When tetragonal Co3 Ge3 K1 La1 (space group P4/nmm) (NM calculation) is calculated with r²SCAN+rVV10, the volume is 20.6 Å³ per atom.